Relaxed structures from a DFT study of C on Si's site next to Pt on Si's site in Si (Fd-3m)

They can include metastable forms and reference structures, such as a clean host or a free molecule. Learned potentials proposed many of the starting structures, and made any amorphous part.

A periodic cell (CPtSi214), relaxed in HSE06:
216
Lattice="16.3327 0 0 0 0 16.3327 0 -16.3327 0" pbc="T T T"
Si 0.68 -15.657 0.674
Si 6.114 -15.661 0.676
Si 11.565 -15.652 0.665
Si 3.395 -12.95 0.675
Si 8.844 -12.932 0.677
Si 14.291 -12.926 0.665
Si 0.681 -10.206 0.678
Si 6.124 -10.214 0.687
Si 11.572 -10.205 0.677
Si 3.404 -7.493 0.696
Si 8.853 -7.485 0.687
Si 14.3 -7.475 0.677
Si 0.685 -4.76 0.684
Si 6.133 -4.765 0.696
Si 11.589 -4.756 0.675
Si 3.399 -2.045 0.684
Si 8.845 -2.041 0.678
Si 14.296 -2.041 0.674
Si 4.755 -14.304 2.048
Si 10.203 -14.294 2.036
Si 15.65 -14.285 2.028
Si 2.039 -11.574 2.047
Si 7.484 -11.574 2.046
Si 12.933 -11.564 2.036
Si 10.213 -8.845 2.046
Si 12.943 -6.115 2.048
Si 10.213 -3.4 2.046
Si 15.655 -3.397 2.044
Si 2.037 -0.683 2.044
Si 12.924 -0.678 2.028
Si 4.764 -8.854 2.057
Si 15.661 -8.824 2.052
Si 2.042 -6.121 2.051
Si 7.493 -6.125 2.057
Si 4.76 -3.403 2.051
Si 7.464 -0.689 2.052
Si 3.39 -15.661 3.418
Si 8.832 -15.652 3.398
Si 14.278 -15.639 3.382
Si 0.675 -12.938 3.411
Si 6.115 -12.932 3.405
Si 11.562 -12.923 3.395
Si 3.395 -10.203 3.423
Si 8.844 -10.205 3.405
Si 14.291 -10.193 3.398
Si 6.123 -7.484 3.417
Si 11.571 -7.476 3.405
Si 0.678 -7.449 3.439
Si 3.397 -4.758 3.413
Si 8.842 -4.756 3.423
Si 14.3 -4.751 3.418
Si 0.674 -2.035 3.412
Si 6.088 -2.039 3.439
Si 11.577 -2.035 3.411
Si 15.631 -0.659 4.748
Si 2.027 -14.311 4.784
Si 7.469 -14.296 4.769
Si 12.921 -14.281 4.754
Si 4.755 -11.576 4.777
Si 10.203 -11.564 4.766
Si 15.65 -11.556 4.757
Si 2.039 -8.819 4.792
Si 7.485 -8.846 4.775
Si 12.936 -8.83 4.769
Si 4.756 -6.117 4.778
Si 10.215 -6.115 4.776
Si 15.666 -6.062 4.826
Si 2.038 -3.398 4.777
Si 7.458 -3.4 4.792
Si 12.951 -3.388 4.784
Si 4.701 -0.694 4.826
Si 10.195 -0.678 4.757
Si 0.652 -15.674 6.146
Si 6.104 -15.661 6.134
Si 11.548 -15.639 6.112
Si 3.39 -12.946 6.133
Si 8.832 -12.926 6.125
Si 14.278 -12.909 6.112
Si 0.68 -10.202 6.13
Si 6.114 -10.204 6.133
Si 11.565 -10.193 6.125
Si 8.843 -7.475 6.133
Si 14.3 -7.464 6.134
Si 11.585 -4.751 6.133
Si 8.841 -2.041 6.13
Si 14.313 -2.013 6.146
Si 3.395 -7.441 6.168
Si 6.081 -4.756 6.168
Si 0.674 -4.656 6.219
Si 3.295 -2.035 6.219
Si 4.701 -14.353 7.499
Si 10.195 -14.285 7.484
Si 15.631 -14.275 7.464
Si 2.037 -11.572 7.489
Si 7.464 -11.579 7.494
Si 12.924 -11.556 7.484
Si 4.755 -8.835 7.498
Si 10.219 -8.824 7.494
Si 15.656 -8.836 7.489
Si 7.475 -6.115 7.498
Si 12.992 -6.062 7.499
Si 10.211 -3.397 7.489
Si 7.476 -0.684 7.489
Si 12.914 -0.659 7.464
Si 2.032 -6.052 7.555
Si 4.691 -3.393 7.555
Si 15.799 -3.133 7.632
Si 1.772 -0.827 7.632
C 0.524 -1.884 8.689
Si 3.295 -15.747 8.84
Si 8.841 -15.657 8.846
Si 14.313 -15.674 8.818
Si 6.088 -12.967 8.844
Si 0.674 -12.94 8.84
Si 11.577 -12.938 8.841
Si 8.845 -10.206 8.847
Si 14.296 -10.202 8.846
Si 11.606 -7.448 8.844
Si 14.386 -4.656 8.84
Si 11.579 -2.035 8.84
Si 3.399 -10.211 8.851
Si 0.687 -7.477 8.853
Si 6.112 -7.472 8.857
Si 8.85 -4.76 8.851
Si 6.116 -2.048 8.853
Si 3.323 -4.684 9.036
Pt 1.77 -3.13 9.936
Si 15.799 -0.827 9.938
Si 2.038 -14.304 10.203
Si 7.458 -14.319 10.205
Si 12.951 -14.311 10.193
Si 4.76 -11.578 10.208
Si 10.213 -11.574 10.205
Si 15.655 -11.572 10.203
Si 2.047 -8.845 10.213
Si 7.483 -8.843 10.215
Si 12.958 -8.819 10.205
Si 4.754 -6.115 10.249
Si 10.217 -6.121 10.208
Si 15.722 -6.052 10.198
Si 7.484 -3.408 10.213
Si 12.943 -3.398 10.204
Si 4.691 -0.75 10.198
Si 10.211 -0.683 10.203
Si 0.674 -15.747 11.461
Si 0.87 -4.684 11.489
Si 3.323 -2.231 11.489
Si 14.386 -2.035 11.461
Si 6.081 -15.696 11.561
Si 11.585 -15.661 11.556
Si 8.842 -12.95 11.561
Si 3.397 -12.94 11.563
Si 14.3 -12.946 11.556
Si 0.685 -10.211 11.565
Si 6.133 -10.224 11.57
Si 11.589 -10.203 11.561
Si 3.425 -7.513 11.59
Si 8.863 -7.493 11.57
Si 14.335 -7.441 11.561
Si 6.152 -4.785 11.59
Si 11.58 -4.758 11.563
Si 8.85 -2.045 11.565
Si 15.666 -14.353 12.867
Si 4.756 -14.305 12.922
Si 10.215 -14.304 12.921
Si 2.042 -11.578 12.926
Si 7.493 -11.584 12.93
Si 12.943 -11.576 12.921
Si 4.78 -8.873 12.946
Si 10.224 -8.854 12.93
Si 15.665 -8.836 12.921
Si 2.083 -6.115 12.92
Si 7.512 -6.141 12.946
Si 12.945 -6.117 12.922
Si 4.754 -3.444 12.92
Si 10.217 -3.403 12.926
Si 15.722 -3.393 12.857
Si 2.032 -0.75 12.857
Si 7.475 -0.693 12.92
Si 12.992 -0.694 12.867
Si 3.396 -15.696 14.247
Si 14.335 -4.756 14.247
Si 8.843 -15.661 14.28
Si 14.3 -15.661 14.269
Si 0.678 -12.967 14.254
Si 6.123 -12.945 14.289
Si 11.571 -12.932 14.281
Si 3.404 -10.224 14.299
Si 8.853 -10.214 14.29
Si 14.3 -10.204 14.28
Si 0.692 -7.472 14.278
Si 6.136 -7.497 14.302
Si 11.584 -7.484 14.289
Si 3.425 -4.785 14.318
Si 8.863 -4.765 14.299
Si 6.112 -2.052 14.278
Si 0.687 -2.048 14.282
Si 11.606 -2.039 14.254
Si 2.039 -14.319 15.624
Si 12.936 -14.296 15.635
Si 15.661 -11.579 15.63
Si 2.049 -8.843 15.649
Si 15.665 -6.115 15.641
Si 2.047 -3.408 15.65
Si 7.483 -3.41 15.648
Si 12.958 -3.4 15.624
Si 4.755 -0.693 15.641
Si 10.219 -0.689 15.63
Si 15.656 -0.684 15.642
Si 7.485 -14.302 15.651
Si 4.764 -11.584 15.659
Si 10.213 -11.574 15.65
Si 7.495 -8.856 15.661
Si 12.941 -8.846 15.651
Si 4.78 -6.141 15.678
Si 10.224 -6.125 15.659

A periodic cell (CPtSi214), relaxed in HSE06:
216
Lattice="16.3327 0 0 0 0 16.3327 0 -16.3327 0" pbc="T T T"
Si 0.601 -15.732 0.491
Si 11.663 -15.76 0.687
Si 6.128 -15.656 0.677
Si 8.884 -12.968 0.683
Si 3.389 -12.944 0.67
Si 14.297 -12.939 0.674
Si 0.677 -10.205 0.677
Si 6.123 -10.21 0.68
Si 11.574 -10.215 0.681
Si 8.855 -7.478 0.687
Si 14.284 -7.476 0.687
Si 3.365 -7.449 0.683
Si 6.118 -4.759 0.681
Si 0.573 -4.67 0.687
Si 11.591 -4.742 0.709
Si 3.394 -2.036 0.674
Si 8.857 -2.049 0.687
C 14.133 -2.199 0.838
Si 15.382 -3.256 1.895
Si 13.077 -0.951 1.895
Si 10.27 -14.354 2.028
Si 15.643 -14.364 1.972
Si 4.752 -14.301 2.029
Si 2.032 -11.581 2.029
Si 7.496 -11.592 2.033
Si 12.933 -11.58 2.038
Si 10.202 -8.86 2.044
Si 4.741 -8.837 2.033
Si 15.647 -8.844 2.039
Si 1.979 -6.063 2.028
Si 7.473 -6.131 2.044
Si 4.753 -3.4 2.038
Si 1.969 -0.691 1.972
Si 7.489 -0.686 2.039
Si 12.908 -6.141 2.063
Si 10.192 -3.425 2.063
Si 14.284 -15.76 3.308
Si 0.573 -2.049 3.308
Si 3.358 -15.66 3.359
Si 8.862 -15.665 3.394
Si 0.673 -12.975 3.359
Si 11.578 -12.952 3.394
Si 6.121 -12.942 3.394
Si 3.391 -10.212 3.394
Si 8.842 -10.224 3.403
Si 14.29 -10.215 3.398
Si 0.668 -7.471 3.394
Si 6.109 -7.491 3.403
Si 11.556 -7.507 3.416
Si 3.381 -4.755 3.394
Si 8.826 -4.777 3.416
Si 14.262 -4.742 3.381
Si 11.591 -2.071 3.381
Si 6.118 -2.043 3.398
Si 12.943 -14.354 4.702
Si 2.034 -14.299 4.749
Si 15.65 -11.597 4.735
Si 15.637 -6.105 4.743
Si 1.979 -3.39 4.702
Si 4.736 -0.683 4.735
Si 10.228 -0.696 4.743
Si 7.493 -14.301 4.751
Si 4.763 -11.57 4.752
Si 10.213 -11.586 4.758
Si 7.481 -8.852 4.761
Si 12.928 -8.86 4.77
Si 2.032 -8.84 4.751
Si 4.747 -6.12 4.758
Si 10.198 -6.135 4.773
Si 7.473 -3.405 4.77
Si 12.908 -3.425 4.78
Si 15.648 -0.685 4.751
Si 0.675 -15.658 6.114
Si 6.119 -15.66 6.105
Si 11.577 -15.665 6.109
Si 14.288 -12.968 6.088
Si 3.401 -12.932 6.11
Si 8.849 -12.941 6.123
Si 0.673 -10.214 6.105
Si 6.122 -10.211 6.122
Si 11.569 -10.224 6.129
Si 3.393 -7.484 6.123
Si 8.839 -7.494 6.132
Si 14.285 -7.478 6.117
Si 0.668 -4.756 6.109
Si 6.109 -4.764 6.129
Si 11.556 -4.777 6.146
Si 3.365 -2.045 6.088
Si 8.855 -2.048 6.117
Si 14.284 -2.049 6.115
Si 4.77 -14.291 7.47
Si 10.221 -14.301 7.479
Si 15.653 -14.295 7.476
Si 2.042 -11.563 7.47
Si 7.49 -11.571 7.481
Si 12.939 -11.592 7.475
Si 10.21 -8.852 7.491
Si 4.762 -8.843 7.481
Si 15.65 -8.842 7.481
Si 2.032 -6.112 7.479
Si 7.481 -6.122 7.491
Si 12.928 -6.131 7.499
Si 4.741 -3.394 7.475
Si 10.202 -3.405 7.499
Si 15.647 -3.4 7.483
Si 2.038 -0.68 7.476
Si 7.491 -0.683 7.481
Si 12.933 -0.686 7.483
Si 3.41 -15.652 8.831
Si 14.295 -15.656 8.844
Si 0.681 -12.923 8.831
Si 6.131 -12.932 8.84
Si 3.402 -10.202 8.84
Si 8.849 -10.211 8.85
Si 14.291 -10.21 8.849
Si 6.122 -7.484 8.85
Si 0.677 -2.038 8.844
Si 6.123 -2.042 8.849
Si 8.867 -15.66 8.852
Si 11.578 -12.942 8.851
Si 0.673 -7.466 8.852
Si 11.569 -7.491 8.862
Si 3.391 -4.756 8.851
Si 8.842 -4.764 8.862
Si 14.29 -4.759 8.853
Si 11.574 -2.043 8.853
Si 2.057 -14.276 10.182
Si 7.501 -14.291 10.201
Si 12.943 -14.301 10.219
Si 4.773 -11.561 10.199
Si 10.219 -11.57 10.209
Si 15.659 -11.573 10.211
Si 2.042 -8.832 10.201
Si 7.49 -8.843 10.21
Si 12.939 -8.837 10.23
Si 4.763 -6.114 10.209
Si 10.213 -6.12 10.225
Si 15.65 -6.097 10.236
Si 2.032 -3.39 10.219
Si 7.496 -3.394 10.23
Si 12.933 -3.4 10.218
Si 4.76 -0.674 10.211
Si 10.236 -0.683 10.236
Si 15.658 -0.675 10.21
Si 0.702 -15.631 11.542
Si 6.141 -15.652 11.561
Si 11.613 -15.66 11.613
Si 3.414 -12.92 11.558
Si 8.862 -12.932 11.571
Si 14.302 -12.944 11.582
Si 0.681 -10.192 11.561
Si 6.131 -10.202 11.57
Si 11.578 -10.212 11.58
Si 3.401 -7.471 11.571
Si 8.849 -7.484 11.579
Si 14.288 -7.449 11.606
Si 6.121 -4.756 11.58
Si 11.578 -4.755 11.59
Si 0.673 -4.72 11.613
Si 3.389 -2.031 11.582
Si 8.884 -2.045 11.606
Si 14.297 -2.036 11.578
Si 4.789 -14.276 12.914
Si 10.222 -14.299 12.938
Si 15.693 -14.302 12.94
Si 7.501 -11.563 12.93
Si 12.943 -11.581 12.939
Si 2.057 -11.544 12.914
Si 4.77 -8.832 12.93
Si 10.221 -8.84 12.939
Si 15.653 -8.838 12.934
Si 2.034 -6.111 12.938
Si 7.493 -6.112 12.939
Si 4.752 -3.39 12.939
Si 7.495 -0.68 12.934
Si 2.032 -0.64 12.94
Si 12.943 -6.063 12.993
Si 10.27 -3.39 12.993
Si 15.643 -3.333 13.003
Si 13 -0.691 13.003
Si 8.857 -15.658 14.297
Si 3.43 -15.631 14.269
Si 11.613 -12.975 14.298
Si 0.702 -12.903 14.27
Si 6.141 -12.923 14.29
Si 3.41 -10.192 14.29
Si 8.867 -10.214 14.299
Si 14.295 -10.205 14.294
Si 0.675 -7.476 14.297
Si 6.119 -7.466 14.299
Si 11.577 -7.471 14.304
Si 8.862 -4.756 14.304
Si 3.358 -4.72 14.298
Si 6.128 -2.038 14.295
Si 14.48 -15.732 14.371
Si 14.284 -4.67 14.399
Si 11.663 -2.049 14.399
Si 0.601 -1.852 14.371
Si 2.032 -14.301 15.611
Si 4.76 -11.573 15.645
Si 15.658 -11.572 15.646
Si 4.762 -0.675 15.646
Si 13 -14.364 15.662
Si 7.495 -14.295 15.652
Si 10.236 -11.597 15.655
Si 2.038 -8.838 15.652
Si 7.491 -8.842 15.655
Si 12.933 -8.844 15.657
Si 4.736 -6.097 15.655
Si 10.228 -6.105 15.667
Si 15.648 -6.112 15.656
Si 7.489 -3.4 15.657
Si 1.969 -3.333 15.662
Si 10.221 -0.685 15.656
Si 13.076 -3.257 15.922
Pt 15.38 -0.953 15.924
